First-principles data

HSE06 on r²SCAN geometries run on amorphous InGaZnO_x (In/Ga/Zn molar ratio 2/3/1), O atom (bonded to 1 In, 1 Ga and 1 Zn; 3.49 Å from the defect) at interstitial H (charge -1; as H on metal; nearest metals Ga at 1.6 Å, Ga at 2.3 Å, Ga at 2.5 Å, Ga at 2.7 Å and Ga at 3.0 Å) (remark: such values missed their lab check; a learned potential made the glass; usually not the lowest form at this charge) finished: NQCC C_Q for ¹⁷O = 5.02 MHz
HSE06 on r²SCAN geometries run on In-Zn-O in the amorphous phase (In:Zn at. ratio 1:1), O atom (bonded to 3 In and 1 Zn; 3.76 Å from the defect) at an O vacancy (charge 0; the missing O was bonded to 2 In and 2 Zn; nearest metals In at 1.7 Å, In at 2.0 Å, Zn at 2.1 Å, Zn at 2.5 Å and In at 3.6 Å) (remark: such values missed their lab check; a learned potential made the glass) finished: NQCC C_Q for ¹⁷O = -2.02 MHz
DFT (r2SCAN) run on amorphous Ga-Zn oxide (Ga:Zn = 2:1), O atom (bonded to 2 Ga and 1 Zn; 3.71 Å from the defect) at interstitial H (charge -1; as a hydroxyl; nearest metals Zn at 2.3 Å, Ga at 2.4 Å, Ga at 2.5 Å, Zn at 2.6 Å and Ga at 3.3 Å) (remark: such values missed their lab check; a learned potential made the glass; it may ionize in a larger cell; metals trap two of the electrons) finished: NQCC C_Q for ¹⁷O = 3.96 MHz, electric-field-gradient (EFG) asymmetry η = 0.35
r²SCAN with semicore states run on a-InGaZnO4 (cooling rate 3 K/ps), O atom (bonded to 2 In and 1 Zn at 1.96 to 2.16 Å), sample 6, generated by quenching, no defect introduced (remark: such values missed their lab check; a learned potential made the glass) finished: NQCC C_Q for ¹⁷O = 5.19 MHz
r²SCAN with semicore states run on In-Ga-O in the amorphous phase (In:Ga at. ratio 1:2), O atom (bonded to 1 In and 2 Ga at 1.83 to 2.16 Å) (the lower in coupling of 2 such), sample 6, generated by quenching, no defect introduced (remark: such values missed their lab check; a learned potential made the glass; the sign means little, as η is near 1) finished: NQCC C_Q for ¹⁷O = 3.66 MHz
HSE06 on r²SCAN geometries run on In-Ga-O in the amorphous phase (In:Ga at. ratio 1:5), O atom (neighbours Ga at 1.86 Å (which has 4 O), Ga at 1.93 Å (5 O), In at 2.06 Å (5 O); 3.76 Å from the defect) at an O vacancy (charge 0; the missing O was bonded to 3 Ga; nearest metals Ga at 1.5 Å, Ga at 1.6 Å, Ga at 2.3 Å, In at 3.5 Å and Ga at 3.7 Å) (remark: such values missed their lab check; a learned potential made the glass) finished: NQCC C_Q for ¹⁷O = 5.31 MHz, electric-field-gradient (EFG) asymmetry η = 0.17
r²SCAN with semicore states run on amorphous In-Ga oxide (In:Ga = 1:1), O atom (bonded to 1 In and 2 Ga at 1.84 to 2.18 Å), defect-free, quenched sample 5 (remark: such values missed their lab check; a learned potential made the glass) finished: NQCC C_Q for ¹⁷O = 5.16 MHz
DFT (r2SCAN) run on In-Ga-O in the amorphous phase (In:Ga at. ratio 2:1), O atom (bonded to 4 In; to 3 In without the defect; 2.53 Å from the defect) at an O vacancy (charge +2; the missing O was bonded to 2 In and 1 Ga; nearest metals Ga at 1.9 Å, In at 2.5 Å, In at 2.8 Å, In at 3.2 Å and In at 3.6 Å) (remark: such values missed their lab check; a learned potential made the glass; includes a lasting rearrangement of the glass; the sign means little, as η is near 1) finished: NQCC C_Q for ¹⁷O = -2.55 MHz, electric-field-gradient (EFG) asymmetry η = 0.98
LAK on r²SCAN geometries run on amorphous Ga2O3, O atom (bonded to 3 Ga at 1.86 to 1.98 Å), defect-free, quenched sample 8 (remark: such values missed their lab check; a learned potential made the glass) finished: NQCC C_Q for ¹⁷O = 3.91 MHz
LAK on r²SCAN geometries run on amorphous InGaZnO_x (In/Ga/Zn molar ratio 1/4/1), O atom (bonded to 1 In and 2 Ga at 1.84 to 2.08 Å) (the lower in coupling of 2 such), sample 6, generated by quenching, no defect introduced (remark: such values missed their lab check; a learned potential made the glass) finished: NQCC C_Q for ¹⁷O = 5.03 MHz
LAK on r²SCAN geometries run on Ga-Zn-O in the amorphous phase (Ga:Zn at. ratio 5:1), O atom (bonded to 2 Ga and 1 Zn; 2.76 Å from the defect) at an O vacancy with one H 2.0 Å away (charge -1; as H on metal; the missing O was bonded to 3 Ga; the metals nearest to the vacant site are Ga at 1.2 Å, Ga at 1.5 Å, Ga at 2.9 Å, Ga at 3.3 Å and Ga at 3.5 Å) (remark: such values missed their lab check; a learned potential made the glass; metals trap two of the electrons; includes a lasting rearrangement of the glass) finished: NQCC C_Q for ¹⁷O = -5.32 MHz
LAK on r²SCAN geometries run on Ga-Zn-O in the amorphous phase (Ga:Zn at. ratio 1:2), O atom (bonded to 2 Ga and 1 Zn; 3.74 Å from the defect) at interstitial H (charge -1; as a hydroxyl; nearest metals Zn at 2.5 Å, Ga at 2.5 Å, Zn at 2.6 Å, Ga at 2.7 Å and Zn at 2.8 Å) (remark: such values missed their lab check; a learned potential made the glass; it may ionize in a larger cell; metals trap two of the electrons, and in HSE06 such forms are almost never as stable as charge +1) finished: NQCC C_Q for ¹⁷O = 5.37 MHz
LAK on r²SCAN geometries run on amorphous InGaZnO_x (In/Ga/Zn molar ratio 1/3/6), O atom (bonded to 1 In, 1 Ga and 1 Zn; to 2 In, 1 Ga and 1 Zn without the defect; 1.81 Å from the defect) at an O vacancy holding two H (charge +2; as one H on metal and a hydroxyl; the missing O was bonded to 3 In and 1 Zn; nearest metals In at 2.2 Å, In at 2.4 Å, Zn at 2.5 Å, In at 3.1 Å and In at 3.2 Å) (remark: such values missed their lab check; a learned potential made the glass) finished: NQCC C_Q for ¹⁷O = 3.32 MHz
HSE06 on r²SCAN geometries run on In-Ga-O in the amorphous phase (In:Ga at. ratio 3:1), O atom (bonded to 3 In; 2.87 Å from the defect) at interstitial H (charge +1; as a hydroxyl; nearest metals In at 2.6 Å, In at 2.6 Å, In at 2.6 Å, In at 2.8 Å and In at 3.2 Å) (remark: such values missed their lab check; a learned potential made the glass; includes a lasting rearrangement of the glass) finished: NQCC C_Q for ¹⁷O = 4.98 MHz
DFT (r2SCAN) run on Ga-Zn-O in the amorphous phase (Ga:Zn at. ratio 1:1), O atom (bonded to 2 Ga and 1 Zn; 2.94 Å from the defect) at interstitial H (charge +1; as a hydroxyl; nearest metals Zn at 2.3 Å, Ga at 2.6 Å, Ga at 2.6 Å, Zn at 2.6 Å and Zn at 2.7 Å) (remark: such values missed their lab check; a learned potential made the glass) finished: NQCC C_Q for ¹⁷O = 5.62 MHz, electric-field-gradient (EFG) asymmetry η = 0.43
LAK on r²SCAN geometries run on amorphous In-Ga-Zn oxide (In:Ga:Zn = 3:1:2), O atom (bonded to 2 In and 1 Ga; 3.01 Å from the defect) at an O vacancy holding two H (charge 0; as two H on metals; the missing O was bonded to 1 In and 2 Zn; nearest metals Zn at 2.0 Å, In at 2.0 Å, Zn at 2.3 Å, In at 3.2 Å and Ga at 3.5 Å) (remark: such values missed their lab check; a learned potential made the glass) finished: NQCC C_Q for ¹⁷O = 4.35 MHz
HSE06 on r²SCAN geometries run on In-Zn-O in the amorphous phase (In:Zn at. ratio 2:1), O atom (of a hydroxyl; neighbours Zn at 1.90 Å (which has 4 O), Zn at 2.18 Å (5 O), Zn at 2.30 Å (5 O); H at 0.972 Å; 0.97 Å from the defect) at interstitial H (charge -1; as a hydroxyl; nearest metals Zn at 2.4 Å, Zn at 2.7 Å, Zn at 2.7 Å, In at 2.8 Å and In at 2.9 Å) (remark: such values missed their lab check; a learned potential made the glass; it may ionize in a larger cell; metals trap two of the electrons, and in HSE06 such forms are almost never as stable as charge +1; includes a lasting rearrangement of the glass) finished: NQCC C_Q for ¹⁷O = -6.75 MHz, electric-field-gradient (EFG) asymmetry η = 0.44
DFT (r2SCAN) run on amorphous In-Ga-Zn oxide (In:Ga:Zn = 3:1:1), O atom (bonded to 2 In, 1 Ga and 1 Zn; 2.71 Å from the defect) at interstitial H (charge -1; as a hydroxyl; nearest metals Zn at 2.3 Å, In at 2.4 Å, In at 2.5 Å, In at 3.0 Å and In at 3.2 Å) (remark: such values missed their lab check; a learned potential made the glass; it may ionize in a larger cell; metals trap two of the electrons, and in HSE06 such forms are almost never as stable as charge +1) finished: NQCC C_Q for ¹⁷O = 1.67 MHz, electric-field-gradient (EFG) asymmetry η = 0.67
DFT (r2SCAN) run on amorphous InGaZnO_x (In/Ga/Zn molar ratio 2/1/3), O atom (bonded to 1 In, 1 Ga and 2 Zn; 3.22 Å from the defect) at an O vacancy holding one H (charge -1; as H on metal; the missing O was bonded to 2 In, 1 Ga and 1 Zn; nearest metals In at 2.0 Å, In at 2.2 Å, Zn at 2.5 Å, Ga at 3.0 Å and Zn at 3.1 Å) (remark: such values missed their lab check; a learned potential made the glass; metals trap two of the electrons, and in HSE06 such forms are almost never as stable as charge +1) finished: NQCC C_Q for ¹⁷O = -3.28 MHz, electric-field-gradient (EFG) asymmetry η = 0.35
LAK on r²SCAN geometries run on amorphous InGaZnO_x (In/Ga/Zn molar ratio 3/2/1), O atom (bonded to 2 In and 1 Ga; 3.38 Å from the defect) at an O vacancy (charge 0; the missing O was bonded to 3 In; nearest metals In at 1.7 Å, In at 2.0 Å, In at 2.3 Å, Ga at 3.0 Å and Ga at 3.5 Å) (remark: such values missed their lab check; a learned potential made the glass) finished: NQCC C_Q for ¹⁷O = 5.12 MHz
LAK on r²SCAN geometries run on amorphous InGaZnO_x (In/Ga/Zn molar ratio 4/1/1), O atom (bonded to 2 In, 1 Ga and 1 Zn; 3.99 Å from the defect) at interstitial H (charge -1; as a hydroxyl; nearest metals In at 2.6 Å, In at 2.7 Å, In at 2.8 Å, Zn at 3.2 Å and In at 3.2 Å) (remark: such values missed their lab check; a learned potential made the glass; it may ionize in a larger cell; metals trap two of the electrons, and in HSE06 such forms are almost never as stable as charge +1) finished: NQCC C_Q for ¹⁷O = -3.20 MHz
LAK on r²SCAN geometries run on amorphous InGaZnO_x (In/Ga/Zn molar ratio 1/3/2), O atom (bonded to 2 Ga and 2 Zn; 2.59 Å from the defect) at interstitial H (charge +1; as a hydroxyl; nearest metals Ga at 2.3 Å, Zn at 2.4 Å, Zn at 2.5 Å, Zn at 2.7 Å and Ga at 2.9 Å) (remark: such values missed their lab check; a learned potential made the glass; includes a lasting rearrangement of the glass) finished: NQCC C_Q for ¹⁷O = 1.70 MHz
DFT (r2SCAN) run on Ga-Zn-O in the amorphous phase (Ga:Zn at. ratio 1:5), O atom (bonded to 1 Ga and 2 Zn; 2.96 Å from the defect) at interstitial H (charge -1; as H on metal; nearest metals Zn at 1.7 Å, Zn at 2.0 Å, Zn at 2.4 Å, Zn at 2.5 Å and Zn at 2.9 Å) (remark: such values missed their lab check; a learned potential made the glass; usually not the lowest form at this charge) finished: NQCC C_Q for ¹⁷O = 5.17 MHz, electric-field-gradient (EFG) asymmetry η = 0.57
LAK on r²SCAN geometries run on In-Zn-O in the amorphous phase (In:Zn at. ratio 5:1), O atom (bonded to 4 In; 2.70 Å from the defect) at an O vacancy with one H 3.7 Å away (charge -1; as H on metal; the missing O was bonded to 3 In; the metals nearest to the vacant site are In at 1.9 Å, In at 2.0 Å, In at 2.4 Å, In at 2.7 Å and Zn at 4.0 Å) (remark: such values missed their lab check; a learned potential made the glass; the structure isn't a minimum in HSE06; it may ionize in a larger cell; metals trap two of the electrons, and in HSE06 such forms are almost never as stable as charge +1) finished: NQCC C_Q for ¹⁷O = -2.55 MHz